Simulation summary

When V_O–Hf_Si in α-quartz silicon dioxide (space group P3_221) (total magnetic moment 0 μB for q = 0 and 1 μB for q = -1) is calculated with DD-r2SCAN (remark: the same atoms are lower as another defect; such values missed their lab check), the vertical emission energy for radiative electron capture at charge state 0 is 0.71 eV, the vertical excitation energy from the defect level to the CBM, initial charge state -1 is 2.89 eV, the vertical emission energy for radiative capture of a hole by the defect in charge state -1 is 7.69 eV and the vertical optical transition energy for hole ionization at q = 0 is 9.87 eV. When gaseous Rh(NMe2) (name: (dimethylamido)rhodium) is calculated with r2SCAN-D4//ωB97X-D3(BJ) (remark: the singlet is spin-contaminated, so the true gap is probably about twice this), the ΔE(triplet → singlet) excluding zero-point energy is 0.19 eV. When the reaction Ru(C2H4)Cp(CO)2* → RuCp(CO)2* + C2H4* on Ru(10-15) is calculated with RPBE//rev-vdW-DF2 (remark: this method puts whole depositions too far uphill), the surface reaction energy ΔE, each adsorbate in its own cell is -1.40 eV. We ran r2SCAN+rVV10//rev-vdW-DF2 on the reaction Al(iPr-amd)Cl2* → Al(iPr-amd)Cl* + Cl* on Al/Ni-terminated NiAl(110) (iPr-amd: N,N'-diisopropylacetamidinate) (remark: the same calculation in rev-vdW-DF2 missed its lab check) and found that its activation barrier relative to the adsorbed reactant is 0.08 eV and its TS energy vs. gas-phase reactant is -1.16 eV. When gaseous TiH3 (name: titanium trihydride) is calculated with ωB97M-V without VV10//ωB97X-D3(BJ), the magnitude of the dipole moment is 0.54 D. When the reaction Hf* + 4 F* + Htfac(g) → Hf vacancy + HfF3(tfac)(g) + HF(g) (tfac = trifluoroacetylacetonate) at a top Hf atom (originally bonded to 6 F) on HfF4(100) (1.52 nm² cell) is calculated with rev-vdW-DF2//r2SCAN+rVV10 (remark: r2SCAN+rVV10 missed its lab check on which materials etch), the total reaction energy per atom removed is 2.63 eV. We ran HSE06 on r2SCAN geometries on an O atom (bonded to 3 In; 3.27 Å from the defect) at an O vacancy (charge 0; the missing O was bonded to 3 In; nearest metals In at 1.5 Å, In at 1.8 Å, In at 3.0 Å, In at 3.6 Å and In at 3.7 Å) in amorphous In2O3 (remark: such values missed their lab check; a learned potential made the glass) and found that its ¹⁷O quadrupole coupling constant (C_Q) is 5.22 MHz. We ran r2SCAN+rVV10 on a free-standing (001) film of 6 cation layers cut from polar orthorhombic (Pca21) HfO2 (polar axis c, with 1 × (F⁻ added on the positive face and O replaced by F on the negative face) per 26 Å² cell) (remark: not checked against measurements) and found that its surface formation energy (mean of both faces, relative to the crystal and free HF and H2O at 0 K) is 1.37 J/m2, its E − E_ref (ref.: bulk monoclinic P21/c with isolated HF and H2O at 0 K) is 419.4 meV per cation, its relative energy of the parent bulk polymorph, referenced to bulk monoclinic P21/c is 44.8 meV per cation and its vacuum level step across the film (positive-polarization side minus negative-polarization side) is -0.99 eV. We ran r2SCAN+rVV10//rev-vdW-DF2 on SiF3N(CH3)2* → SiF2N(CH3)2* + F* on the Si-terminated TaSi2(10-12) surface (remark: the same calculation in rev-vdW-DF2 missed its lab check; DFT didn't follow the whole path) and found that its activation barrier relative to the adsorbed reactant is 0.55 eV and its TS energy vs. gas-phase reactant is -0.10 eV. We ran LAK on r2SCAN geometries on an O atom (neighbours Zn at 2.03 Å (which has 4 O), In at 2.09 Å (5 O), In at 2.23 Å (6 O); 2.93 Å from the defect) at an O vacancy (charge +1; the missing O was bonded to 3 In; nearest metals In at 1.9 Å, In at 2.1 Å, In at 2.7 Å, Zn at 3.0 Å and Zn at 3.3 Å) in amorphous In-Zn-O with In:Zn = 1:1 (remark: a learned potential made the glass; this form is never the stable one in HSE06) and found that its integrated s spin density within the atom's PAW sphere is 0.004 electrons and its on-site p spin magnetisation within the PAW radius is 0.071 electrons. When substitutional sodium on an tantalum site in a-Ta50Si20N30 (site average) is calculated with PBEsol on r2SCAN geometries (remark: not checked against measurements; a learned potential made the glass; only 2 sites gave a value; sites were chosen for an easy hop of the host's atom), the Em (hop into adjacent Ta vacancy) is 0.45 eV and the ΔEa vs Ta self-diffusion, vacancy hop (barrier difference − binding) is -1.69 eV. We ran optB88-vdW//r2SCAN+rVV10 on the reaction [C4H9S]* + SiH2I2 → I* + [C4H9S]SiH2I* at a full inhibitor layer of butanethiol (bound by BuSH → C4H9S* + ½ H2; 6.1 per nm²) on Cu (111), bare (1.48 nm² of surface per supercell) (remark: not checked against measurements; a product has no bond to the surface, and might desorb) and found that its final-state energy with products adsorbed, relative to reactants at infinite separation is 0.25 eV. When the gas-phase reaction GaH2(OEt) → GaH2 + OEt is calculated with r2SCAN-D4//PBE0-D3(BJ) (remark: not checked against measurements), the bond dissociation enthalpy at 298 K is 370.9 kJ mol⁻¹. We ran PBE0-D3(BJ)//ωB97X-D3(BJ) on the gas-phase reaction MoH2Cp2 + Si(OH)4 → MoH2(OSi(OH)3)Cp + CpH (second reactant: a molecular model of a silanol, in a model with no Si-H; surface modeled: silica) (remark: not checked against measurements) and found that its ΔHr(T = 298 K) is 144.5 kJ mol⁻¹. When C_i–N_Si in diamond cubic silicon (space group Fd-3m) (lowest formation energy configuration for each q) is calculated with r2SCAN, the lowest principal elastic dipole moment at charge 0 (positive sign: defect expands the lattice) is -23.4 eV, the P2 (q = 0), elastic dipole tensor eigenvalue with P1 ≤ P2 ≤ P3 (positive for expansion) is -11.9 eV and the elastic dipole tensor, max. principal value (q = 0, > 0 for expansion) is -1.3 eV. When CH3OH(a) → CH3O(a) + H(a) on RhAl(110)-Al/Rh is calculated with RPBE//rev-vdW-DF2, the activation barrier relative to the adsorbed reactant is 0.59 eV and the TS energy vs. gas-phase reactant is 0.42 eV. When a surface Y atom (bonded to 6 O, and to Cl of the adsorbate; 1.6 Å below the adsorbate-free surface's top heavy atom) beside the adsorbed product of the step O-H* + HfCl4 → O-HfCl3* + HCl on hydroxylated (111)-oriented slab of bixbyite Y2O3 with 3.1 bridged OH groups per nm² (adsorption density 0.52 nm⁻²) is calculated with r2SCAN ΔSCF on r2SCAN+rVV10 geometries (remark: its lab check passed, but had no case like this; its calibration, in a metal, may not carry over; the product may have lower forms; less sure for a transition metal in a compound), the binding energy Eb of the yttrium 3d5/2 level with respect to the vacuum level of the surface without adsorbates (calibrated to one measured line) is 160.16 eV. When an S atom (bonded to 2 H, and to 2 Ni of the surface) of intact adsorbed H2S on clean NiSi(010) (Pnma setting, b the shortest axis) (adsorption density 0.89 nm⁻²) is calculated with RPBE ΔSCF on r2SCAN+rVV10 geometries (remark: its lab check passed, but had no case like this; the thin slab distorts; the surface is metastable, as it has a lower form; at best metastable, as a reacted form is lower; a bond of the surface opens), the Fermi-referenced S 2p3/2 XPS binding energy calibrated to a single measured peak is 164.31 eV. We ran r2SCAN + a Boltzmann size-effect model on Mo2CoB2 (space group Immm) ((010) top surface, current in that plane and perpendicular to [100], single crystal with fully diffuse surfaces) (remark: not checked against measurements; its bulk resistivity comes from a calculation that missed its lab check) and found that its 295 K resistivity of a square nanowire, 5 nm × 5 nm cross-section is 57.5 μΩ·cm, its 295 K resistivity of a square nanowire, 10 nm × 10 nm cross-section is 41.4 μΩ·cm and its 295 K resistivity of a square nanowire, 20 nm × 20 nm cross-section is 33.8 μΩ·cm. When an O atom (neighbours In at 2.17 Å (which has 6 O), In at 2.19 Å (5 O), In at 2.25 Å (5 O), In at 2.41 Å (6 O); 1.79 Å from the defect) at an O vacancy (charge +2; the missing O was bonded to 4 In; nearest metals In at 2.1 Å, In at 2.2 Å, In at 2.3 Å, In at 2.3 Å and In at 3.4 Å) in amorphous In-Zn-O with In:Zn = 5:1 is calculated with LAK ΔSCF on r2SCAN geometries (remark: not checked against measurements; a learned potential made the glass; includes a lasting rearrangement of the glass; without the cell's charged background, about 0.2 eV higher per unit of positive charge), the core-electron binding energy shift ΔCEBE of O 1s from the O mean in the defect-free film is 0.45 eV. We ran LAK + Boltzmann transport with a constant mean free path on Pd2Sb (space group Cmc2_1) (r2SCAN-relaxed structure, a < c < b) (remark: the same calculation in r2SCAN missed its lab check) and found that its Hall carrier density at 295 K from the absolute value of the average Hall coefficient is 3.43 ×10²² cm⁻³ and its Hall mobility per nanometre of carrier mean free path (T = 295 K) is 0.646 cm2/V·s. When an O atom (bonded to 2 Si at 1.59 to 1.64 Å with an angle of 155°; 2.7 Å from the defect's centre; 0.3 Å into the amorphous SiO2 from the interface) at an O vacancy with added N (charge -1; 0.1 Å into the Si0.5Ge0.5 from the interface) in a stack of SiO2 on Si0.5Ge0.5(001) pseudomorphic to Si is calculated with PBEsol ΔSCF on HSE06 geometries (remark: atoms' shifts narrowly missed their lab check; one small model of the interface; the alloy is an ordered stand-in; includes a wider rearrangement of the stack; atoms move off their sites), the O 1s XPS peak shift toward higher binding energy from the average position inside the amorphous SiO2 before the defect is introduced is -1.53 eV, the O 1s initial-state shift with respect to the average binding energy in the interior of the amorphous SiO2 without the defect is -0.64 eV and the final-state contribution to the O 1s core-level shift relative to the mean line inside defect-free amorphous SiO2 is -0.89 eV. We ran ωB97M-V/SMD//B3LYP-D4 on the Si-Si oxidation step for SiGe in aqueous H2O2 (cluster model: SiH(GeH3)(SiH3)-SiH3) (multistep oxidation in 1 M etchant with 3 extra explicit solvent waters) (remark: this method missed its lab check; the change with temperature is unreliable) and found that its Gibbs free energy barrier at 80 °C (largest rise from the reactants or any preceding minimum) is 145.9 kJ mol⁻¹ and its log10 k (Eyring, per bond, k in s⁻¹, 80 °C, 1 M etchant) is -8.7. When Y3Pt2Ga9 (space group Immm) (r2SCAN structure, axes a < b < c) is calculated with PBEsol + Boltzmann transport with a constant relaxation time (remark: the same calculation in r2SCAN missed its lab check on Hall coefficients for a constant mean free path; a component's sign depends on the scattering that is assumed; so anisotropic that a polycrystal's value can lie far from the mean), the ordinary RH at 295 K (H ∥ a, low-field limit, negative if electron-like) is 1.23 ×10⁻¹⁰ m³/C, the initial slope dρ_H/dB of the ordinary Hall resistivity for B ∥ b at 295 K (negative if electron-like) is 1.67 ×10⁻¹⁰ m³/C, the ordinary Hall coefficient R0 in the low-field limit (T = 295 K, H ∥ c, negative for electrons) is 1.13 ×10⁻¹⁰ m³/C and the ordinary Hall effect (OHE) coefficient averaged over orientations at 295 K (weak field, negative for electrons) is 1.34 ×10⁻¹⁰ m³/C.